Within RPBE, Mo solute at the (10-13)[1-210] STGB in hcp Ru (areal solute density 1.5 atoms/nm²) (remark: the same calculation in r2SCAN missed its lab check) is found to have an impurity segregation energy at its preferred segregation site, relative to its preferred site in bulk ruthenium (negative if bound) of -0.23 eV.